crystal	space group	system	method	mass of selenium liberated in step 1 relative to initial sample mass [%]
orthorhombic CuK2NbSe4	#70	species: Se, start: crystal	r²SCAN	11.5